Calculated properties

InCuGa2O4 in C2/m, neutral Ga-on-Cu antisite defect, 32-atom supercell, referenced to the pure elements
functional: DFT (LDA)
remark: doubtful: it includes the strain energy of another functional's geometry
formation energy E_f: -1.0 eV

AlB2PAs2 in Imm2
functional: PET-OMat-S+D3(BJ) (machine-learned potential)
bulk elastic modulus: 114 GPa

CuAgGeS3 in P1
functional: TPSSh
remark: doubtful: it includes the strain energy of another functional's geometry
mixing enthalpy with respect to Cc Cu2GeS3 and Cc Ag2GeS3: 8.947 meV atom⁻¹

NaHCN2 in Pbcm, neutral N-on-C antisite defect, 40-atom supercell, referenced to the pure elements
functional: MACE-MPA-0 (machine-learned potential)
formation energy E_f: 1.6 eV

HfMnO4 in P2/c
functional: DFT-r2SCAN
remark: not the ground state
highest spin magnetic moment among all atomic sites: 2.574 Bohr magnetons

(100)-oriented D022 TaNi3 surface in I4/mmm, 3.6 Å thick
functional: EAM (force field)
γ_surf: 2.2 J m⁻²

PaP2 in P4/nmm, neutral P vacancy (5-fold site), 24-atom supercell
functional: rMS-RPBEl
average DOS within approximately ±0.4 eV of the Fermi level: 1.008 states/eV per atom

BaTiO3 in C2/m
functional: GAM
remark: doubtful: it includes the strain energy of another functional's geometry
formation enthalpy: -2.7 eV per atom
expt.: BaTiO3 (P4mm): formation enthalpy -1653 kJ/mol (298 K)

TiIrO4 in Pmn21, neutral Ir-on-Ti antisite, 48-atom cell
functional: HISS
average DOS within approximately ±0.4 eV of the Fermi level: 0.217 states/eV per atom

InGaTe2 in P-3m1, sheet, 2 layers
functional: optB88-vdW
ionization energy: 5.1 eV

Mg2SiO4 in Fd-3m
functional: RS-DDH
calculated maximum bandgap in the neighbourhood of the Fermi energy: 8.639 eV
calculated HOMO-LUMO gap: 8.639 eV
expt.: Mg2SiO4 (forsterite, Pnma): band gap 8.8 eV

(10-10)-oriented Y2RuFe3 surface in P63/mmc, 8.7 Å thick
functional: DFT-r2SCAN
remark: doubtful
work function φ: 2.9 eV

SrCaMnBiO6 in Cm
functional: AM05
net magnetization: 0.3 μB per atom

Sc2Ag2C, (11-20) film, about 10 Å thick (on the ordered crystal's own axes), with Hf for the outermost Sc
functional: BEEF-vdW
work function φ: 3.8 eV

LaPS in Pnma
functional: PET-OMAD-S+D3(BJ) (machine-learned potential)
volume: 22 A^3/atom

SbSe2 in C2/m
functional: r2SCAN+D4
remark: doubtful: it includes the strain energy of another functional's geometry
formation enthalpy: -0.2 eV per atom